{"compound": "CuAg8In2", "space_group": "C2/m", "method": "r²SCAN", "density of states at the Fermi level [per eV per atom]": 0.27}